- ZnBa₂Si₂O₇ [C2/c, #15], H_O defect (site 4 of 4), sublattice concentration 1/14: AM05 (remark: doubtful: it includes the strain energy of another functional's geometry) substitution energy 6.00 eV
- ordered Ta₀.₅Nb₁.₅C (100) surface [Pmn2₁, #31], thickness t = 9.2 Å: HSE06 electron work function 3.22 eV
- Zn₅HgS₃Te₃ [P3m1, #156], neutral Teᵢ defect, 36-site supercell: vdW-DF-cx theoretical largest spacing between adjacent energy levels near the Fermi level 0.425 eV, theoretical highest occupied to lowest unoccupied eigenvalue gap 0.425 eV
- wolframite-type MoNiO₄, Pd_Ni defect, sublattice concentration 1/4: PBEsol+DMFT max. long-lived d moment (PM state) 1.822 μB, instantaneous d-shell moment (maximum over sites) 1.878 μB
- ZnMg₅O₆ (110) surface [P-4m2, #115], thickness t = 4.0 Å: SevenNet-0 (machine-learned potential) surface energy γ 1.00 J/m²
- GaB₄P₄Sb [I-4, #82]: r2SCAN+D3(BJ) theoretical largest spacing between adjacent energy levels near the Fermi level 1.210 eV, theoretical highest occupied to lowest unoccupied eigenvalue gap 1.210 eV
- In4N2PAs [P3m1], neutral In vacancy (next to 3 N), 32-atom cell: r2SCAN+D4 density of states N(E) averaged over approximately EF ± 0.4 eV 0.297 states/eV per atom
- RuTa₂N₃ [P-62m, #189]: optB88-vdW (remark: doubtful: it includes the strain energy of another functional's geometry) formation enthalpy -0.89 eV/atom